DD-PBE0 on HSE06 geometries run on diamond (C), Be_C-V_C associate, charge +1, spin 1/2, about Cs symmetry, nucleus: C with 3 C at 1.50 to 1.51 Å and 1 Be at 2.03 Å, with the most spin (remark: may not be the lowest state of this charge) finished: isotropic ¹³C hyperfine coupling a = 68.0 MHz, axial ¹³C hyperfine coupling b (A∥ = a + 2b) = 28.2 MHz, net spin on the atom (in its Voronoi cell) = 0.252 electrons
HSE06 hybrid DFT run on 4H-SiC (space group P63mc), Hg on Si's site, 4H polytype, charge -1, spin 1/2, on the hexagonal site of Si, about C1 symmetry, nucleus: C with 3 Si at 1.82 to 1.85 Å and 1 Hg at 2.17 Å, 3.51 Å from the atom with the most spin finished: isotropic ¹³C hyperfine coupling a = 16.7 MHz, axial ¹³C hyperfine coupling b (A∥ = a + 2b) = 18.5 MHz, net spin on the atom (in its Voronoi cell) = 0.184 electrons, net s spin on the atom (in its PAW sphere) = 0.006 electrons, net p spin on the atom (in its PAW sphere) = 0.104 electrons